1. bare Ta(110) surface, ordered monolayer of the sulfonic acid C12H26O3S (R-SO3H → RSO3* + ½ H2, R = dodecyl), 3.72 molecules per nm², 2 per cell: optB88-vdW on rev-vdW-DF2 geometries (remark: not checked against measurements; noisy by about 0.05 eV) substrate work function before coating 4.99 eV
2. silicon nitride wet-etch step in which aqueous H3O⁺ breaks the Si-N bond of the model cluster SiF3-NHSiH3 by acid hydrolysis, 4 further explicit waters, etchant at 1 mol/L, associative path: LC-ωPBE-D3(BJ)/SMD//B3LYP-D4 (remark: this method missed its lab check; the change with temperature is unreliable; probably too high, as the hydronium must stay beside the bond; ωB97M-V's Si-N barriers are far below those from measured etch rates) log10(k_Eyring/s⁻¹) per bond at 80 °C with 1 mol/L etchant 5.5, log10(k_Eyring/s⁻¹) per bond at 160 °C with 1 mol/L etchant 5.1
3. dangling bond on a Si atom back-bonded to three Si atoms, with H added, near the interface between HfSiO4 and Si(001), 0.7 Å into the Si from interface 1, the upper (001) face of Si against HfSiO4: HSE06 hybrid DFT (remark: one site in one model; a lower structure may be missing; this method missed its lab check) Eb (positive if bound) vs. H_i at a depth of 7.9 Å in Si, at EF = Ev(Si) 1.91 eV, H binding energy referenced to an interstitial site 7.9 Å inside the Si (Fermi level at the center of the Si bandgap, positive if favorable) 2.59 eV, hydrogen binding energy relative to its interstitial position 7.9 Å into the silicon (Fermi energy at the conduction-band minimum of Si, positive if favourable) 2.26 eV
4. the transition state for diffusion of C into the Ni-terminated δ-Ni2Si(100) surface, axes b < a < c, 1.9 C atoms/nm², between its most stable site up to 2.15 Å deep and that 2.15 to 4.3 Å deep: rev-vdW-DF2 (remark: the saddle leads to a state with a displaced host atom) maximal displacement magnitude among host atoms 1.96 angstrom, E_strain(host) 2.03 eV
5. precursor complex for the gas-phase TiBr4 + SiHCl → Ti(SiHBrCl)Br3 insertion, singlet: ωB97X-D3(BJ) scissile Ti–Br bond distance 2.47 angstrom, Ti–Br Mayer BO (bond cleaved in the reaction) 0.77, d(Ti–Si) for the bond formed by the reaction 3.12 angstrom, titanium-silicon bond order from Mayer analysis for the bond that the reaction forms 0.27, d(Si–Br) for the bond formed by the reaction 2.46 angstrom, silicon-bromine bond order from Mayer analysis for the bond that the reaction forms 0.65
6. interstitial O in amorphous In-Zn-O with an In/Zn atomic ratio of 5/1, at a site where it rests at charge 0 as a peroxide ion, with O bonded to In at 2.26 Å, In at 2.33 Å, and O bonded to Zn at 2.06 Å, In at 2.29 Å, In at 2.36 Å, Fermi level at the conduction band minimum, against ½O2: HISS (remark: a learned potential made the glass; not checked against measurements, and a related check on crystals missed; one site in one model; includes a lasting rearrangement of the glass) formation energy in charge state -2 -1.56 eV
7. self-trapped holes (a peroxide at charge +2) in amorphous Ga-Zn oxide (Ga:Zn = 1:5), mean over sites at the top of the valence band: HSE06 (relaxed in HSE06) (remark: a learned potential made the glass; not checked against measurements, and a related check on crystals missed) effective correlation energy U -0.73 eV
8. near-interface In_P in the pseudomorphic In0.5Ga0.5As/InP(001) heterostructure, 2.1 Å into the InP from interface 1, at a site bonded to 4 In: HSE06 hybrid DFT (remark: one site in one model; this method missed its lab check) optical (vertical) defect level for charge 0 → -1, referenced to the valence band edge of In0.5Ga0.5As 0.80 eV, relaxation energy after the vertical transition from charge 0 to -1 0.32 eV, optical (vertical) defect level for charge -1 → 0, referenced to the valence band edge of In0.5Ga0.5As 0.29 eV, relaxation energy after the vertical transition from charge -1 to 0 0.20 eV, offset ΔQ of the potential energy minima in the configuration coordinate diagram, 0/-1 3.9 amu^½ Å
9. ZnInGaO4 (space group R3m), Sb on Zn's site, ordered model, charge +3, no free-carrier scattering, 1e20 defects/cm³: HSE06 (partly with r2SCAN force constants) + T-matrix and Boltzmann transport (remark: the same calculation in r2SCAN missed its lab check on dopants that give free carriers; the defect's scattering is probably a little low; the real, disordered material conducts heat much less well) mean defect-induced phonon scattering rate at 0.5 THz 0.058 ns⁻¹, mean defect-induced phonon scattering rate at 1 THz 1.3 ns⁻¹
10. gaseous Ge(hmds)(OH), name: (bis(trimethylsilyl)amido)(hydroxo)germanium: ωB97M-V//ωB97X-D3(BJ) N 2p component of the MO emptied upon vertical ionization 31 %, Ge 4p component of the MO emptied upon vertical ionization 19 %, Ge 4s component of the MO emptied upon vertical ionization 17 %, C 2p component of the MO emptied upon vertical ionization 12 %, O 2p component of the MO emptied upon vertical ionization 12 %, RMS radius of the orbital vacated by vertical ionization 2.2 angstrom
11. In-Zn-O in the amorphous phase (In:Zn at. ratio 1:2), O atom (neighbours Zn at 1.93 Å (which has 4 O), Zn at 1.96 Å (4 O), In at 2.17 Å (6 O), In at 2.35 Å (6 O)), defect-free, quenched sample 3, 1 eV broadening, energy scale calibrated to ZnO's measured peak: r2SCAN with half a core hole (remark: such values missed their lab check; a learned potential made the glass) O K-edge absorption onset at a cross section of 0.25 Mb 531.30 eV, O K-edge absorption centroid position in the 528–548 eV window 538.74 eV, O K-edge NEXAFS peak position (1st of 4) 533.5 eV, position of the 2nd of 4 oxygen K-edge absorption peaks 536.6 eV, O K-edge absorption peak energy (3rd of 4 peaks) 538.2 eV, O K-edge NEXAFS peak position (4th of 4) 543.1 eV
12. Al1 Ru1 (space group Pm-3m, cubic), Y diffusing by the vacancy mechanism, on Ru's site, paired with a vacancy of Ru: RPBE on r2SCAN geometries (remark: not checked against measurements) solute–vacancy binding enthalpy at 0 K (positive when the pair is bound) 0.19 eV
13. near-interface Si_Ga in an a-Al2O3/a-InGaZnO4 stack, 0.3 Å into the amorphous InGaZnO4 from interface 2, at a site bonded to 5 O, Fermi level at the VBM of amorphous InGaZnO4, against Si and α-Ga: HSE06 hybrid DFT (remark: one site in one model; not converged with the cell's size; an unsure charge correction; a hybrid's energy for a metal is a doubtful reference; not checked against measurements) defect formation energy in charge state +3 -7.13 eV
14. antipolar orthorhombic (Pbca) ZrO2 with Y on 3.12% of the cation sites and H on 1.56% of the anion sites, stress-free, one quasi-random Zr31YO63H cell: DFT-LDA (remark: not checked against measurements) shortest axis of the pseudocubic unit cell 4.993 angstrom, intermediate edge length of the pseudocubic cell 5.041 angstrom, maximum pseudocubic lattice parameter 5.214 angstrom
15. Ir(acac)(CO)2(a) → Ir(CO)2(a) + acac(a) on Si-covered Ir(211), 2.2 Si per nm², 1.82 nm² cell, acac: acetylacetonate: r2SCAN+rVV10//rev-vdW-DF2 (remark: the same calculation in rev-vdW-DF2 missed its lab check on clean surfaces' barriers; the saddle has no imaginary mode on a rigid slab) activation energy from the adsorbed reactant 0.73 eV, transition-state energy referenced to the vapor-phase reactant -3.30 eV
16. Ga-Zn-O in the amorphous phase (Ga:Zn at. ratio 1:2), O atom (bonded to 1 Ga and 3 Zn; 3.13 Å from the defect) at interstitial H (charge -1; as H on metal; nearest metals Zn at 1.6 Å, Zn at 1.7 Å, Zn at 2.9 Å, Zn at 3.1 Å and Ga at 3.2 Å): HSE06 on r2SCAN geometries (remark: such values missed their lab check; a learned potential made the glass; usually not the lowest form at this charge) C_Q(¹⁷O) -2.74 MHz